orthorhombic Ag2Li3Mg3 (space group Amm2, orthorhombic) by PET-OMat-S (machine-learned potential) => ΔEf -0.17 eV/atom
tetragonal ordered Ba0.5Sr0.5TiO3 (space group I4mm, tetragonal) by MACE-MPA-0+D3(BJ) (machine-learned potential) => ΔEf -3.35 eV/atom
tetragonal Ag2Cu5Mn3 (space group P4/mmm, tetragonal) by DFT-LDA (remark: doubtful: it includes the strain energy of another functional's geometry) => ΔEf 0.31 eV/atom
orthorhombic Cr3O12Sr4Zr (space group Cmmm, orthorhombic) by PBE+U => ΔEf -2.84 eV/atom
Fe4Co3Ni (space group Im-3m) by DFT-LDA (remark: doubtful: it includes the strain energy of another functional's geometry) => ΔEf 0.08 eV/atom
rhombohedral ordered MgGe0.5Sn0.5O3 (space group R3, rhombohedral) by DFT (PBEsol) => ΔEf -2.18 eV/atom
CaF2-type NiSi2 by DFT (PBEsol) => ΔEf -0.45 eV/atom; vs measured: formation enthalpy = -94.2 kJ/mol (298 K)
tetragonal ordered Si1.5Ge0.5C (space group I-4m2, tetragonal) by DFT-LDA => ΔEf 0.17 eV/atom
hexagonal PtRu2 (space group P-62m, hexagonal) by DFT (PBEsol) => ΔEf 0.06 eV/atom
NaB2VO6 (space group Pmn21) by PBE+U => ΔEf -2.58 eV/atom
rhombohedral NbO8Zr3 (space group R-3m, rhombohedral) by MACE-MPA-0 (machine-learned potential) => ΔEf -3.21 eV/atom
cubic Br4GeSr4 (space group P-43m, cubic) by DFT (PBEsol) => ΔEf -1.51 eV/atom
rhombohedral Cl6Cs2LiLu (space group R-3m, rhombohedral) by WC => ΔEf -2.31 eV/atom
monoclinic ordered Hf0.25Zr0.75O2 (space group Pm, monoclinic) by r2SCAN meta-GGA (remark: doubtful: it includes the strain energy of another functional's geometry) => ΔEf -3.80 eV/atom
tetragonal ordered Ga0.5In0.5YN2 (space group P4/mmm, tetragonal) by PET-MAD-S 1.6 (machine-learned potential) => ΔEf -0.91 eV/atom
tetragonal CaO2SZr (space group P4/mmm, tetragonal) by DFT (PBEsol) => ΔEf -2.74 eV/atom
trigonal O8Re2Zr (space group P-3m1, trigonal) by DFT (PBE) (remark: doubtful: it includes the strain energy of another functional's geometry) => ΔEf -2.03 eV/atom
tetragonal ordered SnGe2Ta0.5Nb1.5Sb (space group I4mm, tetragonal) by SevenNet-l3i5 (machine-learned potential) => ΔEf -0.25 eV/atom
Mg2CdBiCl3 (space group P4/mmm) by DFT (PBE) => ΔEf -0.93 eV/atom
tetragonal AsLuO6Pb2 (space group P4/mmm, tetragonal) by DFT (PBE) => ΔEf -1.46 eV/atom
InAl5N6 (space group R32) by DFT-LDA => ΔEf -1.47 eV/atom
orthorhombic ordered Ge0.875Sn0.125 (space group Amm2, orthorhombic) by SevenNet-l3i5 (machine-learned potential) => ΔEf 0.01 eV/atom
Ta2Nb2V3N7 (space group C2/m) by r2SCAN meta-GGA => ΔEf -1.14 eV/atom
cubic double perovskite CrMoO6Sr2 by DFT (PBEsol) => ΔEf -2.57 eV/atom
SnGe10Si (space group Pm) by PET-OMAD-S (machine-learned potential) => ΔEf 0.03 eV/atom
monoclinic AuBi2PdSn6 (space group C2, monoclinic) by r2SCAN+rVV10 => ΔEf -0.07 eV/atom
rhombohedral C4Hf3NSc2 (space group R3m, rhombohedral) by DFT (PBEsol) => ΔEf -1.05 eV/atom
orthorhombic NbO6ScSr2 (space group Pmm2, orthorhombic) by DFT (PBE) => ΔEf -3.09 eV/atom
tetragonal Au2MgS4Sn (space group I-4, tetragonal) by r2SCAN meta-GGA (remark: doubtful: it includes the strain energy of another functional's geometry) => ΔEf -0.50 eV/atom
cubic Ru5Ti3 (space group Im-3m, cubic) by DFT (PBEsol) => ΔEf -0.39 eV/atom
cubic PbSn (space group Pm-3m, cubic) by MACE-MPA-0 (machine-learned potential) => ΔEf 0.06 eV/atom
tetragonal ordered Sc0.25In0.25Al0.5N (space group I-4, tetragonal) by PW91 (remark: doubtful: it includes the strain energy of another functional's geometry) => ΔEf -1.06 eV/atom